{"compound": "Pt4Cd3Al", "space_group": "I4/mmm", "method": "DFT-r2SCAN", "remark": "doubtful", "bulk modulus [GPa]": 169}